[r2SCAN] a Si dangling bond (backed by two C and one N) with added F near the interface of nitrided SiO2 on 4H-SiC(11-20), 0.7 Å into the 4H-SiC from interface 1 (remark: one site in one model; the site was built around H, so may be tight; a lower structure may be missing; not checked against measurements): ΔEb (positive if bound) with respect to F_i 6.8 Å deep in the 4H-SiC, EF = E_VBM(4H-SiC) = 6.14 eV, binding energy of F (positive for bound) referenced to the F interstitial 6.8 Å deep in 4H-SiC, EF at midgap of 4H-SiC = 6.83 eV, binding energy (positive if bound) relative to interstitial F 6.8 Å into the 4H-SiC, Fermi level at the CBM of 4H-SiC = 5.29 eV